Compound & Symmetry & System & Functional & Remark & Transition level above valence band (+1/0) [eV] & Pressure coefficient of the transition level's height above the valence band (+1/0) [meV/GPa] & Pressure coefficient of the transition level's depth below the conduction band (+1/0) [meV/GPa] \\
\hline
α-Al2O3 & R-3c & W on the Al site, lowest-energy configuration for each charge state & DD-r2SCAN & not checked against measurements & 5.23 & 6 & 44 \\